First-principles data

## hydroxylated monoclinic ZrO2(-111) surface (4.5 bridging OH/nm²), surface Zr atom (bonded to 6 O, and to I of the adsorbate; 1.7 Å below the adsorbate-free surface's top heavy atom) beside reacted HI (split into I (on Zr) and H (on O)), 0.75 nm⁻² coverage
r2SCAN on r2SCAN+rVV10 geometries results
remark: other products may be lower
atoms-in-molecules (AIM) charge on Zr in the ground state: 2.59 e
Bader charge on Zr in the core-hole state, including the charge of the hole: 2.59 e